Calculated properties

TaRu₃ (space group P6₃/mmc) by PBEsol → mean atomic volume 14.3 Å^3/atom